Calculated properties

compound & symmetry & theory & remark & Pugh ratio (K/G) & longitudinal speed of sound [km/s] & shear-wave speed c_s [km/s] & v_m [km/s] & T_Debye [K] & minimum lattice thermal conductivity κ_min [W/(m K)] \\
\hline
orthorhombic Sr₄Pd₃Sn & #25 & r2SCAN & metallic, and in good metals electrons carry most of the heat & 2.54 & 3.19 & 1.62 & 1.81 & 175 & 0.37 \\